DFT results

Compound, Space group, Theory, ΔEf [eV atom⁻¹]
Ti6Ga2H, Fm-3m, DFT (r2SCAN), -0.41
Sr3Mg2Sb4, C2/m, r2SCAN+rVV10, -1.01